Calculations on Si on Al's site in Al3Sc [Pm-3m] with PBEsol + defect scattering theory (remark: not checked against measurements) yield a residual resistivity in the dilute limit of 1.46 μΩ cm per at.%.

Calculations on an O vacancy near the interface of Al2O3 on Al0.25Ga0.75N(0001) (3.9 Å into the amorphous Al2O3 from interface 2, the N face, (000-1), of Al0.25Ga0.75N against Al2O3, at a site bonded to 4 Al) with HSE06 (remark: one site in one model; one charge is only metastable; the glass itself may hold the carrier; a lower structure may be missing; this method missed its lab check) yield a transition level above valence band of Al0.25Ga0.75N (+2/+1) of 4.48 eV, a transition level below conduction band of Al0.25Ga0.75N (+2/+1) of -0.76 eV, a transition level above valence band of amorphous Al2O3 (+2/+1) of 5.20 eV, a transition level below conduction band of amorphous Al2O3 (+2/+1) of 0.24 eV, a transition level above valence band of Al0.25Ga0.75N (+2/0) of 3.90 eV and a transition level below conduction band of Al0.25Ga0.75N (+2/0) of -0.18 eV.

With r²SCAN, we obtain for an O atom (bonded to 1 In, 2 Ga and 1 Zn; 3.64 Å from the defect) at interstitial H (charge -1; as a hydroxyl; nearest metals Zn at 2.6 Å, Ga at 2.6 Å, In at 2.8 Å, Ga at 2.9 Å and Zn at 3.3 Å) in amorphous oxide with a metal composition of In:Ga:Zn = 3:2:1 (remark: not checked against measurements; a learned potential made the glass; metals trap two of the electrons, and in HSE06 such forms are almost never as stable as charge +1; includes a lasting rearrangement of the glass; without the cell's charged background, about 0.2 eV higher per unit of positive charge; with the core hole its sign may differ) an initial-state O 1s binding-energy shift (relative to its element's mean in the defect-free film) of 0.83 eV and an initial-state O 1s binding-energy shift (relative to the same atom without the defect) of -0.29 eV.

Calculations on the gas-phase dissociative ionization e⁻ + HfI(NMe2)3 → Hf(NMe2)3 + I⁺ + 2 e⁻ with ωB97M-V//ωB97X-D3(BJ) (remark: not checked against measurements; includes a large, rough spin-orbit shift) yield a thermochemical threshold energy at 0 K of 14.58 eV.

With HSE06, we obtain for Ir(i) in monoclinic hafnia (net spin moment: 1 μB for charge +2, 0 μB for charge +1) (remark: the host also self-traps holes; such barriers missed their lab check, and real ones can be far lower) a Marcus capture barrier (hole capture at charge +1) of 0.50 eV.

Calculations on boron trapped by the nitrogen vacancy in cubic titanium nitride (TiN) [Fm-3m] (B in 6-fold Ti coordination) with r²SCAN yield a shortest B-Ti distance of 2.13 Å and a distance of B from the nearest ideal N site (a vacated one) of 0.00 Å.

With HSE06, we obtain for Si on Zr's site in HfZrO4 [Cmmm] (with the pure elements as reservoirs) (remark: a hybrid suits this metal reservoir poorly; not checked against measurements) a formation energy with Fermi level in mid gap of 4.32 eV, a most stable charge with Fermi level in mid gap of 0.00 e, a formation energy with Fermi level at valence band top (charge +4) of 1.36 eV and a formation energy with Fermi level at valence band top (charge 0) of 4.32 eV.

Calculations on Zn on Si's site in HfSiO4 [I41/amd] with r²SCAN (remark: the spin is unsure; this charge state isn't settled) yield a local moment on the Zn atom (charge 0, in its PAW sphere) of 0.26 μB.

With PBEsol on HSE06 geometries, we obtain for the N(O)–B(Si) pair in α-quartz silica (charge 0, spin 1, about C1 symmetry, nucleus: B with 3 O at 1.42 to 1.43 Å and 1 N at 1.63 Å, part of the defect, 1.63 Å from the atom with the most spin) (remark: the ground state is unsure; HSE06, which gave the structure, may spread the hole too far) an isotropic ¹¹B hyperfine coupling a of -10.6 MHz, an axial ¹¹B hyperfine coupling b (A∥ = a + 2b) of 2.30 MHz, a quadrupole coupling eQVzz/h of ¹¹B of 1.11 MHz and a net spin on the atom (in its Voronoi cell) of -0.013 electrons.

Calculations on the H(i)–Ca(Al) pair in α-aluminum oxide [R-3c] (charge +1, C1 symmetry, local vibrational mode: the 2nd highest of 3, a bend or wag of H across its bond to O) with r²SCAN yield an isotope shift of the harmonic wavenumber (D in place of the defect's H) of -385.9 cm-1 and a harmonic H/D wavenumber ratio (D in place of the defect's H) of 1.387.

With B3LYP-D4/C-PCM with no outer waters, we obtain for aqueous-phase [Fe(C2H7O7P2)(OH)(H2O)4]+ (octahedral, sextet, ligand bound by 1 phosphoryl O, protonated at alcohol O and phosphoryl O ×3; ligand, in any protonation state: 1-hydroxyethane-1,1-diphosphonate) a highest harmonic wavenumber of 3815 cm-1.

With PBEsol ΔSCF on HSE06+D3(BJ) geometries, we obtain for an O atom (bonded to 3 Al at 1.76 to 1.84 Å; 1.9 Å into the amorphous Al2O3 from the interface) in a stack of amorphous Al2O3 on monolayer MoS2 (remark: atoms' shifts narrowly missed their lab check; one small model of the interface) a core-level O 1s binding-energy shift (relative to the mean line inside the amorphous Al2O3) of 0.17 eV, an initial-state part of the O 1s shift (relative to the mean line inside the amorphous Al2O3) of 0.21 eV and a final-state (screening) part of the O 1s shift (relative to the mean line inside the amorphous Al2O3) of -0.04 eV.